Within PBEsol ΔSCF on r2SCAN+rVV10 geometries, a surface Hf atom (bonded to 3 O, 4 F and H; 2.2 Å below the adsorbate-free surface's top heavy atom) beside intact adsorbed ZnEt2 on F-terminated m-HfO2(-111) (18.3 F nm⁻²) (coverage 0.76 per nm²) (remark: its lab check passed, but had no case like this; the surface is metastable, as it has a lower form; a bond of the surface opens; less sure, as electrons probably drifted into a level that the hole pulls down; less sure for a transition metal in a compound) is found to have a ΔE_B(Hf 4f7/2) relative to the substrate line of 0.75 eV.